| Compound | Symmetry | System | Functional | Remark | Top optical phonon [cm⁻¹] |
|---|---|---|---|---|---|
| Ga5PAsSb3 | R3m | - | BEEF-vdW | without LO-TO splitting | 322 |
| Zr3BN | R-3 | - | DFT-PBEsol | without LO-TO splitting | 579 |
| 3R-NbSe2 | R3m | -0.5% uniaxial strain along [11-20] | r2SCAN+D3(BJ) | without LO-TO splitting | 285 |
| gold aluminum gallium oxide Au3AlGa2O6 | C2/m, no. 12 | - | DFT-PBEsol | without LO-TO splitting | 673 |